- a-InGaZnO4 model prepared by cooling at 3 K/ps, Ga atom (bonded to 4 O; 3.60 Å from the defect) at an O vacancy holding one H (charge -1; as H on metal; the missing O was bonded to 2 Ga and 1 Zn; nearest metals Zn at 1.4 Å, Ga at 1.4 Å, Ga at 2.0 Å, Zn at 3.4 Å and Zn at 3.7 Å): r²SCAN (remark: such values missed their lab check; a learned potential made the glass; it may ionize in a larger cell; metals trap two of the electrons, and in HSE06 such forms are almost never as stable as charge +1) ⁷¹Ga NMR quadrupolar coupling parameter C_Q 30.2 MHz, asymmetry parameter of the nuclear quadrupole interaction 0.30